Calculated properties

With rev-vdW-DF2, we obtain for Ti(CH₃C(CH₂)CH₃)Br₃ adsorbed on a (110)-oriented, aluminum-terminated Al₃Ti substrate (remark: some starts fell apart, so it may be short-lived) a shortest bond from adsorbate Ti to surface Al of 2.74 Å, a shortest bond from adsorbate Ti to surface Ti of 2.77 Å, a shortest bond from adsorbate Br to surface Al of 2.50 Å, a shortest bond from adsorbate C to surface Al of 2.08 Å, a longest Ti-Br bond length within the adsorbate of 2.68 Å and a Ti-C bond length within the adsorbate of 2.44 Å. With rev-vdW-DF2, we obtain for Ti(N(CH3)2)2(C2H5)Cl adsorbed on Al-terminated γ-TiAl(110) a shortest bond from adsorbate Ti to surface Al of 2.77 Å, a shortest bond from adsorbate Ti to surface Ti of 2.85 Å, a shortest bond from adsorbate C to surface Al of 2.40 Å, a shortest bond from adsorbate N to surface Al of 1.95 Å, a shortest bond from adsorbate Cl to surface Al of 2.42 Å and a longest Ti-C bond length within the adsorbate of 2.51 Å.